Task: estimate the r2SCAN+D3(BJ) result for a (1 0 0)-oriented surface of Hf-Pt-Pd compound HfPtPd2 (#139) (9.9 Å film).
Answer: work function Φ 4.29 eV

Q: What does HSE06 give for a germanium-on-gallium substitution (Ge_Ga) (site 2 of 6) in a sheet of Ga6Te5Se (1 in 18) (remark: doubtful)?
A: The work function Φ is 4.39 eV.